## SrPbTi2O6 (strontium lead titanium oxide) (space group Fm-3m, no. 225)
SevenNet-0 (machine-learned potential) results
formation energy from the elements: -2.75 eV atom⁻¹

## intermetallic Co2PtAl (space group I4/mmm, no. 139), (100)-oriented surface, 9.1 Å thick film
LDA results
WF: 5.02 eV

## Sc2In2AlN5 (space group Imm2), (010) surface, 9.2 Å film
PBE results
⟨dNN⟩: 2.184 angstrom
height difference between the highest and lowest nuclei in the film: 7.078 angstrom
smallest interatomic separation: 2.037 angstrom

## RbAgHfTe3 (rubidium silver hafnium telluride) (space group P21/m, no. 11), (001)-oriented surface, 10.0 Å thick film
PBE results
specific surface energy: 0.24 J/m²

## MgGeO3 (space group C2/m), (100) surface, 18.5 Å film
PBEsol results
IP: 7.93 eV

## ZrSn3Se8 (zirconium tin selenide) (space group P-3m1, no. 164), 2D slab, 1-layer slab
PBE+D3(BJ) results
remark: doubtful: the gap is so narrow that the bands may be inverted
effective mass of electrons: 0.40 mₑ

## CGeSi3 (space group Cm, no. 8), (010)-oriented surface, 3.5 Å thick film
PBE results
IP: 5.10 eV

## R8 germanium (space group R-3, no. 148)
PBE results
lattice parameter a: 10.02 angstrom
c-axis lattice parameter: 5.971 angstrom
D_calc: 5.577 g cm⁻³
⟨dNN⟩: 2.513 angstrom
smallest separation between two non-hydrogen atoms: 2.508 angstrom
observed: Ge (phase not stated): density = 5.33 g/cm³ (77 K)

## IrPt3Si4 (iridium platinum silicide) (space group Pm, no. 6), Sb dopant on a Si site (Sb(Si)) (site 4 of 4), substituted fraction x = 1/16
PBE results
lattice parameter a: 5.607 angstrom
b lattice parameter: 3.643 angstrom
c-axis lattice parameter: 6.050 angstrom
average nearest-neighbor distance at the 8-coordinate dopant site: 2.738 angstrom
volumetric strain based on volume per atom: 2.357 %

## ZrCuSiP (space group P4/nmm), neutral Si-on-Cu antisite, 32-atom cell
PBE results
DOS within ~0.4 eV of EF: 0.302 states/eV per atom

## stannic sulfide (SnS2), 2D slab
PBEsol results
lattice parameter a: 3.646 angstrom
vertical height h between the lowest and highest atoms: 2.948 angstrom

## NaCl-type yttrium monoselenide, S dopant on a Se site (S(Se)), substituted fraction x = 1/16
PBE results
substitution energy: -0.48 eV

## CdSiN2 (space group R3m), (11-20) surface, 6.3 Å film
PBE results
conduction band minimum below the vacuum level: 4.49 eV

## AlAs2Ga2P (space group I-4m2, no. 119)
PBE results
V/N: 22.7 Å^3/atom

## Al2AsP (space group Cm, no. 8), Zn dopant on an Al site (Zn(Al)) (next to 1 As and 3 P), -3.6% equibiaxial strain in (11-20) ∥ cubic {110}, replacing 1 in every 18
PBE results
remark: doubtful: it includes the strain energy of another functional's geometry
substitution energy: 1.26 eV

## Ga3AlN4 (gallium aluminum nitride) (space group Pm, no. 6)
PBE results
calculated energy band gap: 2.21 eV
observed: Al0.25Ga0.75N (alloy): optical gap = 4.2 eV (film, nanostructure, 10 K, approximate absorption edge, waveguide layer in GaN quantum dot heterostructure, photoluminescence excitation)